When the (20-1) surface of Y4Al2O9 (P21/c) (ending in half a plane of AlO2 over half a plane of Y4O5, half a plane of AlO2 and AlO2, from the bulk band edges) is calculated with HSE06 hybrid DFT, the E_vac − E_CBM is 0.91 eV. We ran r2SCAN+rVV10 with HSE06 band edges on a potassium antisite on the rubidium site in K1 Rb1 S1 (Pnma, No. 62) (in the growth that favours it most) and found that its defect formation energy E^f for a mid-gap Fermi level is 0.02 eV. We ran r2SCAN meta-GGA on the (010) face of K2TeOF4 (Cmcm, no. 63) (outermost layer K, subsurface TeF4) and found that its shift of the outer K atoms toward the vacuum, relative to the slab midplane is -0.17 Å. We ran r2SCAN with HSE06 band edges on Co on Ga's site in SrGa2Ge2O8 (P21/c) (site 4e at 0.43 0.08 0.73) (remark: further charges may be stable) and found that its ε(1+/0) − E_v is 1.63 eV, its E_c − ε(1+/0) is 3.52 eV, its ε(0/1-) − E_v is 3.49 eV and its E_c − ε(0/1-) is 1.66 eV. We ran HSE06 hybrid DFT on the point defect Li_Zn in ZnGa3ON3 (P1, no. 1) (at (0.16, 0.82, 0.25), Wyckoff 1a) (remark: further charges may be stable) and found that its ε(0/1-) − E_v is 0.63 eV and its E_c − ε(0/1-) is 1.98 eV. When the (110) face of AgCoF5 (C2/c, no. 15) (outermost layer half a layer of F, subsurface F and F, from the bulk band edges) is calculated with r2SCAN+U, the VBM depth below vacuum is 9.43 eV. When the point defect V_P (q = 0) in Zr2NiP (P21/m, no. 11) (in the phosphorus-rich limit) is calculated with r2SCAN meta-GGA, the formation energy before relaxation is 4.95 eV and the ΔM_tot is 0.0 μ_B. When the (100) face of double perovskite Ba2CoWO6 (outermost layer half a layer of Ba, subsurface O, from the bulk band edges) is calculated with r2SCAN+U, the VBM depth below vacuum is 3.50 eV. We ran r2SCAN meta-GGA on the (100) face of ordered Sr0.5Ca0.5O (I41/amd, no. 141) (outermost layer SrCaO2, subsurface SrCaO2) and found that its occupied surface-state energy relative to the VBM is 0.13 eV, its unoccupied surface-state depth (E_c − E_ss) is 0.70 eV and its mean of the two principal surface stresses (tension positive) is 1.8 N/m. We ran r2SCAN meta-GGA on the (001) face of Y3Si (Pnma, no. 62) (outermost layer 2 Y, subsurface Y) and found that its mean of the two principal surface stresses (tension positive) is 0.6 N/m. We ran HSE06 hybrid DFT on the point defect N_Te in ordered Mg0.5Cd0.5Te (R3m, no. 160) (at (0, 0, 0.37), Wyckoff 3a) (remark: further charges may be stable) and found that its ε(1+/1-) − E_v is 0.17 eV and its E_c − ε(1+/1-) is 2.05 eV. When the point defect S_Sn in SnS2 (Fd-3m, no. 227) (in the growth regime where the defect forms most readily) is calculated with r2SCAN with HSE06 band edges (remark: further charges may be stable), the defect formation energy E^f for a mid-gap Fermi level is 1.97 eV.